{"formula": "CH3NH2 on the Si-terminated IrSi(011) surface (axes b < a < c)", "xc": "RPBE//rev-vdW-DF2", "remark": "the same calculation in rev-vdW-DF2 missed its lab check", "adsorbate binding energy (negative = attractive) [eV]": -0.93, "formation energy referenced to gas-phase CH4, NH3 and H2 [eV]": 0.23}
{"formula": "one Au atom adsorbed on 6% biaxially tensile-strained free-standing pristine monolayer h-BN", "case": "at the saddle point for penetration through the sheet", "xc": "r2SCAN+rVV10", "out-of-plane distance from the center plane of the sheet [angstrom]": 1.24, "Q_B(Au) [e]": 0.02, "Hirshfeld moment on Au [μB]": 0.39, "total spin magnetic moment [μB]": 1, "shortest Au–B interatomic distance [angstrom]": 2.08, "shortest Au–N interatomic distance [angstrom]": 2.16}
{"formula": "adsorbate-free Al(111)", "case": "N atom (bonded to 2 C and Hf, and to Al of the surface; one of 2 alike) of intact adsorbed Hf(NMe2)4, at a coverage of 0.91/nm²", "xc": "RPBE ΔSCF on r2SCAN+rVV10 geometries", "remark": "not checked against measurements", "binding-energy shift ΔE_B of the N 1s level from that of N bound to 2 C and Hf in gaseous Hf[N(CH3)2]4 after addition of the adsorbate-free surface's work function φ [eV]": -0.20}
{"formula": "isolated Al2O3(100) slab of 6 cation layers built from the θ phase (C2/m)", "case": "indexed with a = 11.8 Å, b = 2.9 Å, c = 5.6 Å, (2×1) slab, each surface with 3 adsorbed H2O per 33 Å²", "xc": "r2SCAN+rVV10", "remark": "not checked against measurements; some molecules are loosely bound and turn easily; sensitive to the arrangement of H", "magnitude of the vacuum potential step across the slab [eV]": 0.00, "ionization energy shift with respect to the bare film (referenced to the bulk band edge, average of both faces) [eV]": -1.55}
{"formula": "gas-phase dissociative electron attachment e⁻ + SiMe2(OH) → SiMe2 + OH⁻", "xc": "PBE0-D3(BJ)//ωB97X-D3(BJ)", "remark": "not checked against measurements", "thermochemical onset at 0 K [eV]": 2.78}
{"formula": "hydroxylated α-cristobalite SiO2(101) with 4.9 single silanols per nm²", "case": "reaction O-H* + Sn(tBu)(NMe2)3 → O-Sn(tBu)(NMe2)2* + HNMe2 (first ligand exchange), lateral cell area of 1.63 nm²", "xc": "RPBE//r2SCAN+rVV10", "remark": "r2SCAN+rVV10 missed its lab check on barriers; no saddle was found; the barrier from the intact adsorbed state is unknown", "max(E_j − E_i) over all states i and later states j of the reaction path, including the desorbed state [eV]": 0.05}
{"formula": "B19 AuCd", "sg": "Pmma", "case": "(011) top surface, current in that plane and perpendicular to [100], single crystal with fully diffuse surfaces", "xc": "r2SCAN + a Boltzmann size-effect model", "remark": "not checked against measurements; its bulk resistivity comes from a calculation that missed its lab check", "resistivity of a 5 nm wide square wire at 295 K [uOhm cm]": 25.2, "resistivity of a 10 nm wide square wire at 295 K [uOhm cm]": 16.8, "resistivity of a 20 nm wide square wire at 295 K [uOhm cm]": 12.4}
{"formula": "wurtzite-structure AlN with 41.7% of its cation sites occupied by Gd", "case": "zero pressure, one Al28Gd20N48 SQS", "xc": "LDA", "remark": "the same calculation in r2SCAN+rVV10 missed its lab check", "ordinary component of the high-frequency dielectric tensor, E ⊥ c": 6.20, "ε_∞,∥": 6.23}